Simulation summary

Compound	Symmetry	Method	ρ [g/cm3]	⟨d_NN⟩ [Å]	Cell parameter a [Å]	b-axis length [Å]	Cell parameter along the c axis [Å]	Lattice angle β of the conventional cell [°]
monoclinic ordered In0.5Ga0.5P0.25Sb0.75	#8	DFT (PBEsol)	5.460	2.575	14.46	4.329	7.551	100.1